DFT results

a-In-Zn-O (cation ratio In:Zn = 1:2), O atom (bonded to 1 In and 3 Zn; to 2 In and 3 Zn without the defect; 2.69 Å from the defect) at interstitial H (charge -1; as H on metal; nearest metals Zn at 1.5 Å, In at 2.2 Å, Zn at 2.5 Å, In at 2.6 Å and Zn at 2.8 Å); LAK on r2SCAN geometries (remark: such values missed their lab check; a learned potential made the glass; usually not the lowest form at this charge; includes a lasting rearrangement of the glass); ¹⁷O QCC (C_Q): 3.55 MHz
N_O in a-Ga$_{2}$O$_{3}$, at the oxygen site whose three bonds to gallium measured 1.83, 1.90 and 1.93 Å before defect formation; DD-PBE0 (remark: a learned potential made the glass; not checked against measurements, and a related check on crystals missed; a single hole may be bound too weakly; one site in one model); (+1/0) donor level below the conduction band: 2.28 eV; (0/−1) acceptor level below the conduction band: 1.89 eV; (+1/0) donor level above the valence band: 2.45 eV; (0/−1) acceptor level above the valence band: 2.84 eV
α-cristobalite SiO$_{2}$(101) with 4.9 single Si-OH groups per nm², reaction O-AlMe2* + O3 → O-AlMe(CH2-OOOH)* (oxidant's insertion; following O-H* + AlMe3 → O-AlMe2* + CH4; the grafted Al is bonded to one O and one OH of the surface), 1.63 nm² surface cell; r2SCAN+rVV10; formed C-O bond length in the final state (FS): 1.46 Å; formed H-O bond length in the final state (FS): 0.98 Å
Σ73 (1 1 12)[1-10] symmetric tilt grain boundary in bcc Mo; LAK + Landauer transport (remark: the same calculation in r2SCAN missed its lab check; may depend on the cell's size); specific resistance: 0.529 fΩ m²; mean electron reflection probability: 38.7 %; ballistic Landauer conductance per unit area: 0.7317 ×10¹⁵ S/m²
a-In-Ga-O (cation ratio In:Ga = 3:1), O atom (bonded to 3 In and 1 Ga; 3.51 Å from the defect) at interstitial H (charge -1; as H on metal; nearest metals In at 1.8 Å, In at 2.0 Å, Ga at 2.8 Å, In at 3.0 Å and Ga at 3.7 Å); r2SCAN (remark: not checked against measurements; a learned potential made the glass; usually not the lowest form at this charge; without the cell's charged background, about 0.2 eV higher per unit of positive charge; with the core hole its sign may differ); O 1s BE shift (initial state only) vs. mean O BE of the defect-free film: -0.02 eV; O 1s binding energy shift in the initial-state approximation, relative to the same atom without the defect: -0.06 eV
an adatom of Cl on free-standing monolayer 1T-HfSe2; HSE06 (remark: such sites, shapes and spins missed their lab check); M$_{tot}$ (spin only, q = +1): 0.0 Bohr magnetons; d$_{NN}$(Cl–Se), q = +1: 2.15 Å; perpendicular height of the Cl atom above the sheet's outermost atomic plane for q = +1: 1.96 Å; Cl Bader charge, charge state +1: -0.28 e; M$_{tot}$ (spin only, q = -1): 0.0 Bohr magnetons; d$_{NN}$(Cl–Hf), q = -1: 2.44 Å
BN (F-43m), C on N's site next to a vacancy of N, charge +2, atom: B with 1 C at 1.48 Å and 2 N at 1.49 Å, 1.5 Å from the defect; PBEsol ΔSCF on r2SCAN geometries (remark: such values missed their lab check, which had only other elements); ΔBE(B 1s) vs. defect-free bulk: 0.15 eV
gas-phase reaction SiH3(NiPr2) → SiH(NiPr2) + H2; r2SCAN-D4//PBE0-D3(BJ); ΔH$_{rxn}$ at 298 K: 154.4 kJ mol⁻¹
H-terminated Si(110) (one H per surface Si atom), etch step (*Si)(*SiH)2SiH + Cl2(g) → (*Si)(*SiH)2SiCl + HCl(g) (Cl2 replacing H), 1.25 nm² surface cell; HSE06-D3(BJ)//r2SCAN+rVV10 (remark: not checked against measurements); reaction energy from separated reactants to separated products: -2.76 eV
BuSH adsorbed on bare Ir(111), molecularly adsorbed at 0.98 per nm²; vdW-DF2 (remark: the same calculation in r2SCAN+rVV10 missed its lab check); adsorption energy (negative if bound): -1.17 eV
planar-constrained hexagonal h-Al$_{0.67}$Sc$_{0.33}$N doped with Hf on 12.5% of cation sites and charge-balanced by 4.17% cation vacancies, cell and ions relaxed to zero stress, single Al$_{24}$Sc$_{16}$Hf$_{6}$N$_{48}$ SQS cell; r2SCAN+rVV10 (remark: not checked against measurements); lattice constant a: 3.491 Å; cell parameter c: 4.367 Å
the aqueous cleavage of the B-O bond of B(OH)F-OSi(OH)3 (a cluster model of borosilicate glass) by HF, 3 further explicit waters, etchant at 1 mol/L, associative path; ωB97M-V/SMD//B3LYP-D4 (remark: this method missed its lab check); ΔG‡ at 25 °C (maximum rise in G from the reactants or any prior on- or off-path minimum): 44.9 kJ mol⁻¹; common logarithm of the transition-state theory (TST) rate per bond per second in 1 molar etchant at 25 °C: 4.9